Computed values

DFT (PBEsol) predicts that MnFe4Ge3 (space group Im-3m) has a mean atomic volume of 11.3 Å³ per atom.
v2-sregTM gives a (110) slab of Co2ZnGe (space group P4/mmm, tetragonal) (thickness t = 10.0 Å) a near-Fermi-level density of states (DOS, window half-width ≈ 0.2 eV) of 0.684 states/eV per atom.
r2SCAN meta-GGA gives TaNb2N3 (space group P21/m, monoclinic) a cell parameter a of 2.962 Å, a unit-cell parameter b of 5.598 Å and a c-axis length of 7.849 Å.
r2SCAN meta-GGA gives Cd4HgS2TeSe2 (space group Cm, monoclinic) an average electron effective mass of 0.08 m_e.
TM gives Cd3HgS4 (space group Amm2, orthorhombic) a mean atomic volume of 26.6 Å³ per atom.
PET-OMAD-S+D3(BJ) (machine-learned potential) predicts that Hg6TeS5 (space group P1, triclinic) has a Voigt–Reuss–Hill shear modulus of 17.39 GPa, an isotropic Young's modulus in the Voigt–Reuss–Hill (VRH) scheme of 45.15 GPa, a Γ-point frequency of the computational cell's topmost phonon branch of 331.9 cm⁻¹, a mixing enthalpy with respect to P3221 HgTe and P3221 HgS of 18.09 meV per atom, a ν (Hill average) of 0.298 and a polycrystalline longitudinal sound velocity of 2.575 km/s.
AM05 gives Ca3Ni8In (space group R3m, rhombohedral) a near-Fermi-level density of states (DOS, window half-width ≈ 0.4 eV) of 0.898 states/eV per atom.
LC-ωPBE predicts that CdHg6Te7 (space group R3m) has a computed width of the largest electronic gap close to E_F of 4.309 eV and a computed E_gap (HOMO-LUMO) of 4.309 eV.
r2SCAN meta-GGA predicts that Bi_Sb (next to 1 Co, 1 Rh and 2 Sb) in RhCo3Sb12 (space group R-3, rhombohedral) (1 out of 24) has a cell parameter a of 12.96 Å, a c-axis length of 7.886 Å, an average of the 4 shortest interatomic distances from the doping site of 2.810 Å and a lattice volume change on a per-atom basis of 0.600 %.
HSEsol predicts that Sr2Rh3Sb4 (space group Fmmm, orthorhombic) has a computed E_g of 0.00 eV.
r²SCAN+D3(BJ) gives Nb_Ta in TaSnS4 (space group P21/m, monoclinic) (1 out of 4) a near-Fermi-level density of states (DOS, window half-width ≈ 0.4 eV) of 0.248 states/eV per atom.
r²SCAN+D4 predicts that a sheet of LaH2Cl (space group R-3m) (3 layers) has a computed E_g of 2.64 eV.
r2SCAN meta-GGA predicts that CaEuFe4Si4 (space group Cmmm) (remark: doubtful: it relaxed to a cell whose proportions differ from the given one's by over 8%) has an E_f of -0.37 eV atom⁻¹.
PET-OMat-S (machine-learned potential) predicts that V3Cr (space group Immm, orthorhombic) has a frequency of the lowest Γ-point optical mode (negative values denote imaginary frequencies) of 212.4 cm⁻¹.
DFT (PBEsol) gives neutral V_Ba in BaMnPtO6 (space group P312, trigonal) (supercell size: 54 atoms) (remark: doubtful: the moment doesn't fit the electron count, so bands are partly filled on this k-mesh) a net spin magnetisation per cell of 4.746 μB and a largest atomic spin magnetic moment of 1.448 μB.
DFT (PBEsol) gives neutral V_In (site 2 of 4) in CaY2In9 (space group P4/mmm, tetragonal) (24-atom supercell, elemental reference states) (remark: doubtful) a formation enthalpy of 1.24 eV.
r²SCAN+rVV10 gives a (110) slab of YInBi2 (space group P4/mmm, tetragonal) (thickness t = 11.8 Å) a work function φ of 3.87 eV.
r2SCAN meta-GGA predicts that S_O (site 3 of 7) in SrHgAs2O7 (space group P-1, triclinic) (doped with 3.57% sulfur) (remark: doubtful: the cell isn't fully relaxed) has a computed width of the largest electronic gap close to E_F of 1.814 eV and a computed E_gap (HOMO-LUMO) of 1.814 eV.
HSE06 hybrid DFT gives a neutral W-on-Ni antisite in WMoRuNi (space group Pmmm) (32-atom cell) a near-Fermi-level density of states (DOS, window half-width ≈ 0.4 eV) of 0.520 states/eV per atom.
HSE06 hybrid DFT predicts that Sn substituting for In (site 4 of 6) in Au5Ag2In6Sb2 (space group P1) (1 in 12) has a substitution energy of 0.30 eV.
HSE12s gives a (100) slab of HfMoN2 (space group Pnma, orthorhombic) (thickness t = 13.6 Å) (remark: doubtful: it includes the strain energy of another functional's geometry) a surface energy γ of 3.45 J m⁻².
HSE06 hybrid DFT predicts that a (100) slab of Pb2SeTe (space group Pmmn, orthorhombic) (thickness t = 13.3 Å) has an avg. NN distance r_NN of 2.927 Å, a z_max − z_min of the slab's atomic positions of 11.57 Å and a shortest interatomic distance of 2.850 Å.
r2SCAN meta-GGA predicts that a (100) slab of NbFeNi2 (space group I4/mmm, tetragonal) (thickness t = 5.4 Å) (remark: doubtful: it includes the strain energy of another functional's geometry) has a surface energy γ of 2.51 J m⁻².
r²SCAN+rVV10 predicts that HfCo6Ge4Si2 (space group P312, trigonal) (remark: doubtful: the cells may differ in a second way, such as a distortion that only some of them made, so their differences needn't come from the stated change) has a near-Fermi-level density of states (DOS, window half-width ≈ 0.4 eV) of 0.527 states/eV per atom.
r2SCAN meta-GGA gives a (11-20) slab of Ir2Cu3Al3 (space group P3m1, trigonal) (thickness t = 4.2 Å) an avg. NN distance r_NN of 2.448 Å, a z_max − z_min of the slab's atomic positions of 2.420 Å and a shortest interatomic distance of 2.401 Å.
r2SCAN meta-GGA predicts that V2MnMo (space group P4/mmm, tetragonal) has a mean atomic volume of 13.1 Å³ per atom.
SOGGA11 gives neutral V_Ca (7-fold site) in Ca5Al4 (space group C2/m, monoclinic) (supercell size: 36 atoms) a near-Fermi-level density of states (DOS, window half-width ≈ 0.4 eV) of 0.746 states/eV per atom.
HSE06 hybrid DFT gives a (100) slab of AgIn2PSe2 (space group I-4m2, tetragonal) (thickness t = 8.4 Å) an EA of 4.41 eV.
DFT-LDA gives As_Sb in Cu3SbSe4 (space group P-43m, cubic) (1 out of 4) a near-Fermi-level density of states (DOS, window half-width ≈ 0.4 eV) of 0.471 states/eV per atom.
r2SCAN meta-GGA predicts that a (001) slab of Ag8Cu (space group P-1, triclinic) (thickness t = 18.3 Å) has a near-Fermi-level density of states (DOS, window half-width ≈ 0.2 eV) of 0.269 states/eV per atom.
r2SCAN meta-GGA gives a (010) slab of Ca3Zn2Si4 (space group C2/m, monoclinic) (thickness t = 4.1 Å) a work function φ of 3.70 eV.
SevenNet-0 (machine-learned potential) gives Sc3PdCu2Zn3 (space group P-62m, hexagonal) an E_f of -0.47 eV atom⁻¹.